Sc4IrNiCu2 [R-3m] was studied in optB88-vdW, where its near-Fermi-level density of states (DOS, window half-width ≈ 0.4 eV) equals 0.689 states/eV per atom. Within BEEF-vdW, a neutral O interstitial in V5RuGa2 [P-4m2] (32-atom cell) is found to have a near-Fermi-level density of states (DOS, window half-width ≈ 0.4 eV) of 0.901 states/eV per atom.